Calculated properties

[r²SCAN] CaAl2Si6O16 in P1, No. 1 (remark: signs depend on the cell's orientation): electro-optical coefficient r61 = 0.15 pm/V, electro-optical coefficient r12 = -0.15 pm/V, electro-optical coefficient r33 = 0.13 pm/V, electro-optical coefficient r63 = 0.10 pm/V, electro-optical coefficient r52 = -0.10 pm/V, electro-optical coefficient r23 = 0.09 pm/V
[r²SCAN] Ti3SnO8 in Immm, No. 71: E_hull = 37 meV atom⁻¹, cohesive energy (E_coh) = 6.26 eV per atom, calculated density = 4.98 g/cm^3, formation energy per atom including spin-orbit coupling = -2.923 eV per atom
[r²SCAN] Ca3Zr2SnN6 in C2/m, No. 12: average vibrational frequency of the calcium atoms = 242 1/cm, average vibrational frequency of the zirconium atoms = 190 1/cm, average vibrational frequency of the tin atoms = 157 1/cm, average vibrational frequency of the nitrogen atoms = 440 1/cm
[r²SCAN] CaPt(BO3)2 in R-3, No. 148: gravimetric heat capacity at constant volume (298 K) = 0.435 J/(g K)
[HSE06 with spin–orbit coupling] CsNb(PO4)2 in C2/m, No. 12, hole carriers (remark: The holes are so heavy that they may hop rather than move in bands, which the calculation assumes): absolute Seebeck coefficient S(T = 900 K) at doping level N = 1e+18 cm⁻³ = 827 uV/K, absolute Seebeck coefficient S(T = 900 K) at doping level N = 1e+19 cm⁻³ = 629 uV/K, absolute Seebeck coefficient S(T = 900 K) at doping level N = 1e+20 cm⁻³ = 430 uV/K, absolute Seebeck coefficient S(T = 900 K) at doping level N = 1e+21 cm⁻³ = 235 uV/K
[r²SCAN] Cu3Sn4O12 in Im-3, No. 204 (remark: In frozen waves, with the same functional and other k-points, the mode nearest to the one at 72i cm⁻¹ lies at 93, so that frequency is doubtful): B = 204 GPa
[r2SCAN and HSE06] CaIrF6 in R-3: clamped-ion dielectric permittivity ε(∞) = 2.28, ionic dielectric constant ε_ion = 2.52, refractive index = 1.51, double refraction = 0.018, below-gap reflectance = 0.041, electronic polarisability = 8.54 Å³ per formula unit
[r²SCAN] YZn12 in I4/mmm, No. 139: electron-phonon resistivity at 300 K = 10 μΩ-cm
[HSE06 with spin–orbit coupling] La4N2Se2S in C2/m, No. 12, hole carriers: absolute Seebeck coefficient S(T = 600 K) at doping level N = 1e+18 cm⁻³ = 567 uV/K, absolute Seebeck coefficient S(T = 600 K) at doping level N = 1e+19 cm⁻³ = 371 uV/K, absolute Seebeck coefficient S(T = 600 K) at doping level N = 1e+20 cm⁻³ = 188 uV/K, absolute Seebeck coefficient S(T = 600 K) at doping level N = 1e+21 cm⁻³ = 74 uV/K
[r²SCAN] CaMgB14 in Imma, at 300 K: frequency below which phonons contribute 50% of κL = 130 1/cm, frequency below which phonons contribute 90% of κL = 361 1/cm
[r2SCAN+U] ScV(PO4)2 in C2/m, No. 12, temperature: 600 K: lattice thermal conductivity κL in the a direction = 4.9 W m-1 K-1, lattice thermal conductivity along [010] = 7.6 W m-1 K-1, κL,c = 5.6 W m-1 K-1
[r2SCAN+U] Fe3Al2Si3O12 in Cc, No. 9: root mean square displacement (RMSD) of Si along the crystallographic a axis at 298 K = 0.055 Å, RMS atomic displacement (Si, b axis, 298 K) = 0.055 Å, √⟨u_c²⟩ of Si at 298 K = 0.055 Å, root mean square displacement (RMSD) of O along the crystallographic a axis at 298 K = 0.071 Å, RMS atomic displacement (O, b axis, 298 K) = 0.071 Å, √⟨u_c²⟩ of O at 298 K = 0.071 Å
[r²SCAN] Sc2GaF9 in P-3m1, No. 164: static dielectric constant ε0 = 7
[r2SCAN+U and HSE06] Zn2Al3CrO8 in R-3m, No. 166: clamped-ion dielectric permittivity ε(∞) = 3.45, ionic dielectric constant ε_ion = 5.35, refractive index = 1.86, double refraction = 0.055, below-gap reflectance = 0.090, electronic polarisability = 14.5 Å³ per formula unit
[r²SCAN] BaIrIn2 in Cmcm: root mean square displacement (RMSD) of In along the crystallographic a axis at 298 K = 0.092 Å, RMS atomic displacement (In, b axis, 298 K) = 0.115 Å, √⟨u_c²⟩ of In at 298 K = 0.093 Å
[r²SCAN] cadmium silicon phosphide chalcopyrite: hole effective mass in the Fröhlich model = 0.36 m_0, Fröhlich-model mass m* of conduction electrons = 0.36 m_0